When intact adsorbed AlMeCl2 on a-Al2O3 with OH coverage of 7.2 nm⁻² (coverage 0.90 per nm²) is calculated with r2SCAN on r2SCAN+rVV10 geometries (remark: one small patch, and a learned potential made the glass; the surface is metastable, as it has a lower form), the shift of the vacuum level by the adsorbate (relative to the adsorbate-free surface) is 0.52 eV. When the gas-phase dissociative electron attachment e⁻ + GeMe3F → GeMe2F + CH3⁻ is calculated with PBE0-D3(BJ)//ωB97X-D3(BJ) (remark: not checked against measurements), the thermochemical threshold energy at 0 K is 3.45 eV. When H at an interstitial site next to H at an interstitial site in molybdenite (molybdenum disulfide) (P6_3/mmc) (2H polytype, at the measured lattice, charge 0, Ci symmetry, local vibrational mode: the highest of 4, mainly a stretch of H-H) is calculated with DFT (r2SCAN), the isotope shift of the harmonic wavenumber (D in place of H at both of the defect's H) is -1200.2 cm-1 and the harmonic H/D wavenumber ratio (D in place of H at both of the defect's H) is 1.414. When the Al + Mo system (two neutral atoms in free space) (lowest electronic state found, relative to the separate atoms) is calculated with scalar-relativistic MP2 (remark: not checked against measurements), the interaction energy (0.6 Å apart) is 599.0 eV, the interaction energy (0.7 Å apart) is 365.6 eV, the interaction energy (0.8 Å apart) is 236.1 eV, the interaction energy (1 Å apart) is 102.5 eV, the interaction energy (1.1 Å apart) is 66.26 eV and the interaction energy (1.2 Å apart) is 42.96 eV. We ran r2SCAN+rVV10 on ZrCl4 adsorbed on the bare a-InGaZnO4 surface (a = amorphous) (coverage 0.86 per nm², intact) (remark: one small patch, and a learned potential made the glass) and found that its deformation energy of the surface is 1.30 eV, its deformation energy of the adsorbate is 2.42 eV, its interaction energy of the deformed adsorbate and surface is -7.48 eV, its nonlocal dispersion term of the adsorption energy is -0.58 eV, its zero-point energy change on adsorption is 0.04 eV and its highest harmonic wavenumber of the adsorbate is 424 cm-1. We ran r2SCAN-D4//ωB97X-D3(BJ) on the gas-phase bond fission of SF3Cl yielding SF3 + Cl (remark: not checked against measurements) and found that its bond dissociation energy at 0 K is 2.37 eV. We ran DFT (PBEsol) on a MgO/BeO superlattice (rock salt, (001) orientation) (4 and 2 cation planes in turn, stress-free, space group Pmn21, pseudocubic axes a ≤ b) (remark: not checked against measurements; the rock-salt cell is probably only metastable) and found that its lattice constant a is 4.266 Å, its lattice constant b is 4.266 Å, its lattice constant c is 3.789 Å, its volume per formula unit is 17.22 Å³ and its largest deviation of a cell angle from 90° is 2.1 degrees. When tetrakis(dimethylamido)hafnium adsorbed on a full inhibitor layer of bis(dimethylamino)dimethylsilane (bound by SiMe2(NMe2)2 → SiC6H17N2* + ½ H2; 1.9 per nm²) on clean Ru(0001) (1.57 nm² cell, gas at 10 Pa) is calculated with transition-state theory on rev-vdW-DF2//r2SCAN+rVV10 (remark: not checked against measurements; with estimated vibrations), the log10 of the equilibrium fractional coverage by the intact molecule, ignoring reactions (250 °C) is -10.5.